Computed values

[DFT (PBEsol)] InGa₂AgSc₄ (R-3m, no. 166), pressure: 8 GPa: density of states within about 0.2 eV of the Fermi level = 0.846 states/eV per atom
[r2SCAN meta-GGA] NiAl2 (Fm-3m): density of states within about 0.2 eV of the Fermi level = 0.413 states/eV per atom, mean Fermi velocity = 9.313 10⁵ m/s, shear modulus (Hill average) = 58.62 GPa, Young's modulus (Hill average) = 151.7 GPa, elastic constant C11 = 203.0 GPa, elastic constant C12 = 82.01 GPa
[HSE06 hybrid DFT] Rh₂MnMg (Fm-3m, no. 225), at the lattice parameters of MgTaRh₂: density of states within about 0.2 eV of the Fermi level = 0.442 states/eV per atom, spin polarisation near the Fermi level = 15.47 %, largest spin moment on one atom = 4.288 μB
[DFT-LDA] In₅Cu₂Ag (Cm, no. 8), (001) in-plane biaxial strain of -1.6% (remark: doubtful: the k-mesh, or the interpolation on it, may be too coarse): density of states within about 0.2 eV of the Fermi level = 0.339 states/eV per atom
[optPBE-vdW] Zr4AuIn3 (P4/mmm): density of states within about 0.2 eV of the Fermi level = 0.688 states/eV per atom
[DFT-LDA] HBr (hydrogen bromide) (Fm-3m, no. 225), pressure: 1.5 GPa: density of states within about 0.2 eV of the Fermi level = 0.407 states/eV per atom, mean Fermi velocity = 3.974 10⁵ m/s
[vdW-DF-cx] ZrSeTe (C2/m, no. 12), +0.8% strain applied along the [010] axis: density of states within about 0.2 eV of the Fermi level = 0.122 states/eV per atom
[MVS] Ta₄HfC₃N (Cm, no. 8), uniaxial [100] strain of +1%, laterally clamped: density of states within about 0.2 eV of the Fermi level = 0.408 states/eV per atom
[r2SCAN meta-GGA] Pd₃Ni₅Nb (Imm2, no. 44): density of states within about 0.2 eV of the Fermi level = 0.883 states/eV per atom, spin polarisation near the Fermi level = -58.13 %, largest spin moment on one atom = 0.641 μB
[r2SCAN meta-GGA] ordered CsGa₀.₅In₀.₅I₃ (P4/mmm, no. 123), at the lattice parameters of Cs₂LuInI₆: density of states within about 0.2 eV of the Fermi level = 0.238 states/eV per atom
[TASK] Pb₃InPt₄La₂ (P-4m2, no. 115), at the lattice parameters of La₂Pt₄InSn₃ (remark: doubtful): density of states within about 0.2 eV of the Fermi level = 0.419 states/eV per atom
[r2SCAN meta-GGA] Al₃Ag₂CuY₃ (P-62m, no. 189): density of states within about 0.2 eV of the Fermi level = 0.477 states/eV per atom